DFT results

Within r2SCAN+rVV10, a metal-ferroelectric-metal stack of (111)-oriented Pca2_1 Hf0.5Zr0.5O2 and Rh(111) electrodes at zero bias (6 cation planes thick, ordered alloy, fcc Rh strained to fit the film, abrupt single-domain model, polarization counted from cubic fluorite, with 1 O added for each outermost cation at its top interface, polarized toward the top interface, at the interface that the polarization points away from) (remark: not checked against measurements) is found to have a number of contacts per unit area between film Zr and electrode Rh atoms of 15.5 per nm², a d_min(Zr_film–Rh_electrode) of 2.96 Å and an average length of interfacial contacts between Zr atoms of the film and Rh atoms of the electrode of 3.41 Å.